First-principles data

According to r2SCAN, an interstitial carbon atom (Cᵢ) in AlTi [#123] (ground-state configuration, C adjacent to 2 Al and 4 Ti) (remark: run without spin, though r2SCAN would give the crystal moments) has a d_min(C-Al) of 2.05 Å, a d_min(C-Ti) of 2.07 Å and a d(C–nearest ideal Ti site) of 1.99 Å.